Within harmonic transition-state theory on optB88-vdW//rev-vdW-DF2, the Langmuir–Hinshelwood step cyclo[C(C(CH3)2)CHCHC(CH3)CHCH](a) + O(a) → cyclo[C(C(CH2)(CH3))CHCHC(CH3)CHCH](a) + OH(a) over Ru(0001) (remark: the same calculation in rev-vdW-DF2 missed its lab check on barriers) is found to have a 200 °C forward rate constant per site at unit coverages, log10(k/s⁻¹) of -2.8, a 300 °C forward rate constant per site at unit coverages, log10(k/s⁻¹) of -0.1, a 400 °C forward rate constant per site at unit coverages, log10(k/s⁻¹) of 1.8 and a base-10 logarithm of the per-site reverse rate constant in s⁻¹ at 300 °C and unit coverages of 2.4.